According to HSE06-D3(BJ)//r²SCAN+rVV10, the etch step (*O)3Si(CH3) + HF(g) + HF(g) → (*O)3SiF + CH4(g) + HF(g) (HF replacing CH3, with a second HF as the proton's relay) on amorphous SiO2 with 4.1 Si-CH3 per nm² (at the Si that starts bonded to O at 1.61, O at 1.64, O at 1.66 and C at 1.84 Å, whose 1.84 Å bond breaks, 1.45 nm² cell) (remark: not checked against measurements; may include the release of crowding strain; one patch of a glass that a learned potential made; one site of one small amorphous model) has a reaction energy (from the separated reactants to the separated products) of -1.55 eV, a reaction energy (from the separated reactants to the adsorbed products, before desorption) of -2.06 eV and a desorption energy of both gaseous products of 0.51 eV. At the rev-vdW-DF2 level, dissociation of adsorbed Mo(cyclo[C(CHCH3)CHCHCHCHCH]) into Mo* and cyclo[C(CHCH3)CHCHCHCHCH]* on Mo(111) (remark: this method puts whole depositions too far uphill) shows a reaction energy (each species adsorbed separately) of 0.23 eV. At the rev-vdW-DF2//r²SCAN+rVV10 level, the reaction HfCp(OMe)3 → Hf(C5H5)(OMe)2* + OMe* (HfCp(OMe)3 = (cyclopentadienyl)trimethoxohafnium) on bare Ru(0001) (1.01 nm² cell) (remark: not checked against measurements) shows a reaction energy (from the separated reactants to the adsorbed products, with the surface annealed) of -2.25 eV. At the RPBE//rev-vdW-DF2 level, the bond scission of adsorbed CH3CH(CH3)OH that gives CH3CH(CH2)OH* and H* on iridium (111) (remark: not checked against measurements) shows a reaction energy (each species adsorbed separately) of 0.07 eV. At the RPBE//rev-vdW-DF2 level, the reaction Ru(CH3)F4* + H* → RuF4* + CH4* on Al-terminated RuAl(100) (remark: this method puts whole depositions too far uphill) shows a reaction energy (each species adsorbed separately) of -0.43 eV. According to r²SCAN+rVV10//rev-vdW-DF2, AlH(N(CH3)3)* decomposition to AlH* and N(CH3)3* over W(110) (remark: this method puts whole depositions too far uphill) has a reaction energy (each species adsorbed separately) of 0.57 eV. According to r²SCAN+rVV10//rev-vdW-DF2, the reaction cyclo[CH(SiI3)CHCHCHCH]* → (Cp)* + SiI3* on Si-terminated CoSi2(111) (remark: not checked against measurements) has a reaction energy (each species adsorbed separately) of -0.98 eV. At the RPBE//rev-vdW-DF2 level, Cl atom transfer from adsorbed SiClN(CH3)2 to the Si-terminated TaSi2(10-12) surface, leaving SiN(CH3)2* (remark: not checked against measurements) shows a reaction energy (each species adsorbed separately) of -0.28 eV. At the rev-vdW-DF2//r²SCAN+rVV10 level, the reaction O-H* + Ru(cymene)(chd) → O-Ru(chd)(cymene·H)* (Ru(cymene)(chd) = (1,3-cyclohexadiene)(p-cymene)ruthenium) on β-Si3N4(0001) with 6.0 OH and 6.0 NH per nm² (1.50 nm² cell) (remark: not checked against measurements; the slab has a lower form) shows a reaction energy (from the separated reactants to the adsorbed products, with the surface annealed) of 0.04 eV. At the optB88-vdW//rev-vdW-DF2 level, *AlH3 + *NiCl2 → *AlH3Cl + *NiCl on the mixed Al/Ni-terminated NiAl(110) surface (remark: this method puts whole depositions too far uphill) shows a reaction energy (each species adsorbed separately) of -0.40 eV. According to rev-vdW-DF2, Me-amd transfer from adsorbed Al(CH3CH(CH2)CH3)2(Me-amd) to the Al/Rh-terminated RhAl(110) surface (leaving adsorbed Al(CH3CH(CH2)CH3)2) (Me-amd: N,N'-dimethylacetamidinate) (remark: this method puts whole depositions too far uphill) has a reaction energy (each species adsorbed separately) of -0.13 eV. According to r²SCAN+rVV10, the reaction MoCp2H2 → MoH2(C5H5)* + C5H5* (MoCp2H2 = bis(cyclopentadienyl)dihydridomolybdenum) on bare Cu(111) surface (supercell area of 0.88 nm²) (remark: not checked against measurements) has a reaction energy (from the separated reactants to the adsorbed products, with the surface annealed) of -1.28 eV.